Crystal & Space group & System & Functional & Remark & Result \\
\hline
MgPt2Al & P4/mmm & +1% uniaxial strain along [001] & LAK & - & volume 15.3 Å³/atom \\
Cd₂Pb₂Se₅Sn & P1̄ & at 1 GPa & r2SCAN & - & lattice constant a 7.270 Å; lattice constant b 8.346 Å; lattice constant c 9.394 Å; density 7.362 g/cm³; mean distance to the nearest neighbour 2.876 Å; shortest distance from Sn to its first shell of neighbours 2.898 Å \\
ordered Hg₀.₂Zn₀.₈Te & R3m & uniaxial strain ε = +1% along [0001] & PBEsol & - & hole mass (harmonic mean over directions) 0.142 m_e; energy relative to the unstrained cell 0.631 meV/atom; uniaxial stress, positive in tension 0.733 GPa \\
ordered MnRu₂Sb₀.₂₅As₀.₇₅ & Pm3̄m & uniaxial strain ε = -0.75% along [001] & r2SCAN & - & volume 13.8 Å³/atom \\
CdPb₂Se₄Sn & Cmmm & - & PET-MAD-S 1.6 (machine-learned potential) & without LO-TO splitting & highest zone-center phonon frequency 156 cm-1 \\
NbS₇SeW₃ & P3m1 & - & LDA & - & density of states within about 0.4 eV of the Fermi level 0.210 states/eV per atom \\
C₄H₁₂Br₄FeP & F4̄3m & +2% (001) biaxial strain, out-of-plane dimension fixed & HSE06+D3 & - & net magnetic moment 0.23 μB/atom \\
Ni₂Sb₂Sm & I4/mmm & - & BEEF-vdW & not the ground state & volume 21.1 Å³/atom \\
MoGa2 & P6222 & - & r2SCAN & - & volume 17.9 Å³/atom \\
LiAs3O8 & C2/m & - & SevenNet-0 (machine-learned potential) & - & volume 12.7 Å³/atom \\
Ba₂O₆SnTi & Fm3̄m & under biaxial strain of -1.5% in the (001) plane & PBEsol & - & density 6.863 g/cm³; mean distance to the nearest neighbour 2.138 Å; shortest distance from Sn to its first shell of neighbours 2.046 Å; longest distance from Sn to its first shell of neighbours 2.095 Å; strain normal to the (001) plane 1.054 % \\
CoFe₄NiPd₂ & I4/mmm & under biaxial strain of +2.4% in the (001) plane & PBEsol & - & lattice constant a 5.273 Å; lattice constant c 7.057 Å; density 9.376 g/cm³; mean distance to the nearest neighbour 2.567 Å; shortest distance from Pd to its first shell of neighbours 2.567 Å; longest distance from Pd to its first shell of neighbours 2.636 Å \\
ordered Cd₀.₂₅Mg₀.₇₅S₀.₆₂₅Te₀.₃₇₅ & P3m1 & - & PET-MAD-S 1.6 (machine-learned potential) & - & lowest optical phonon at the zone centre (negative if imaginary) 21.10 cm⁻¹ \\
C₃CrSiTi & P3m1 & lattice parameters set to WTiSiC₃ values & MS-PBEl & - & net magnetic moment 0.33 μB/atom \\
Hf₃S₄Te₂ & C2/m & - & HSE06+D3(BJ) & - & formation energy -1.54 eV/atom \\
Al₄Co & Cmmm & - & LDA & - & density of states within about 0.2 eV of the Fermi level 0.281 states/eV per atom \\
HfIrNi & Cmcm & - & HSE06 & - & density of states within about 0.2 eV of the Fermi level 0.501 states/eV per atom \\
GeScY & I4/mmm & - & r2SCAN & - & density 4.915 g/cm³; mean distance to the nearest neighbour 2.945 Å; lattice constant a 4.245 Å; lattice constant c 15.48 Å; mean distance from the Sc site to its 8 nearest neighbours 2.958 Å \\
AlF₆NiTl & P312 & under biaxial strain of +2.4% in the (0001) plane & PBEsol & - & net magnetic moment 0.22 μB/atom \\
S₇Sn₃TeZr & Pm & - & LDA & - & density of states within about 0.4 eV of the Fermi level 0.133 states/eV per atom \\
Cd3SnS3Se & P4/mmm & - & PET-MAD-S 1.6 (machine-learned potential) & - & formation energy -0.63 eV/atom \\
LaTiZr₆ & P6̄m2 & - & SCAN+rVV10 & doubtful: it includes the strain energy of another functional's geometry & formation energy 0.15 eV/atom \\
HgPb₂Sn₃Te₆ & C2/m & - & r2SCAN & - & lattice constant a 19.86 Å; lattice constant b 4.517 Å; lattice constant c 8.929 Å; density 7.390 g/cm³; mean distance to the nearest neighbour 3.145 Å; β of the conventional cell 103.0 ° \\
Mg₃Ni & Pm3̄m & - & PET-OMat-S (machine-learned potential) & - & volume 17.6 Å³/atom \\